With B3LYP-D4/C-PCM with no outer waters, we obtain for [Ta(C2H2O3)(OH)3(H2O)](aq) (distorted octahedral, singlet, ligand bound by 1 alcohol O and 1 carboxyl O; ligand, in any protonation state: glycolate) a bond length from Ta to the ligand's alcohol O of 1.950 Å, a bond length from Ta to the ligand's carboxyl O of 2.123 Å, a shortest bond length from Ta to hydroxide of 1.915 Å, a longest bond length from Ta to hydroxide of 1.930 Å and a bond length from Ta to water of 2.299 Å. Calculations on the monoanion [Ta(C4H3O6)(OH)3]⁻ in water solution (distorted octahedral, singlet, ligand bound by 1 alcohol O and 2 carboxyl O, protonated at alcohol O; ligand, in any protonation state: L-tartrate) with B3LYP-D4/C-PCM with no outer waters yield a bond length from Ta to the ligand's alcohol O of 1.977 Å, a shortest bond length from Ta to the ligand's carboxyl O of 2.149 Å, a longest bond length from Ta to the ligand's carboxyl O of 2.162 Å, a shortest bond length from Ta to hydroxide of 1.924 Å and a longest bond length from Ta to hydroxide of 1.933 Å. Calculations on [Ta(C3H6NO3)(OH)4](aq) (octahedral, singlet, ligand bound by 1 alcohol O and 1 carboxyl O, protonated at amine N; ligand, in any protonation state: L-serinate) with B3LYP-D4/C-PCM with no outer waters yield a bond length from Ta to the ligand's alcohol O of 1.947 Å, a bond length from Ta to the ligand's carboxyl O of 2.184 Å, a shortest bond length from Ta to hydroxide of 1.946 Å and a longest bond length from Ta to hydroxide of 2.048 Å.